Calculated properties

At the DFT-PBEsol level, Ni3Co3FeMn (space group R-3m, rhombohedral) (+1.6% biaxial strain in the (0001) plane) shows a strain perpendicular to the (0001) plane of -0.681 %.

According to DFT (r2SCAN), Cd2V2O7 (space group C2/m) has an electron band mass of 1.53 m₀.